Simulation summary

According to HLE17, Pb3GeSe4 in Pm has a hole effective mass (harmonic mean over directions) of 0.577 m_e.

According to HLE16, a cobalt substitutional on zinc (Co_Zn) in zinc blende ZnS (site fraction 1/27) has a net spin magnetic moment per cell of 2.999 μB and a largest atomic spin magnetic moment of 2.339 μB.

At the r2SCAN level, Al substituting for Rh in Rh3Bi2S2 in R-3m (1 in 12) shows a cell parameter a of 5.959 Å, a c lattice constant of 13.46 Å, a ⟨dNN⟩ (dopant site, 2-fold coordination) of 2.265 Å and a volume change per atom of 1.468 %.

At the PBEsol level, In3Al2NP4 in Cm shows a vt (polycrystal) of 3.064 km s⁻¹ and a ΘD (elastic) of 369.6 K.